First-principles data

Q: What does HSE06, as a correction to r²SCAN+rVV10 give for a (01-11) slab of MgSr2BaSi2O8 (P-3m1) (remark: about 2.4 eV more on a face of like energy)?
A: The IP (HSE06) is 4.81 eV and the HSE06 electron affinity is -1.94 eV.

Q: What does r²SCAN+rVV10 give for Ti2BN (Cmcm)?
A: The E_f is -1.49 eV/atom.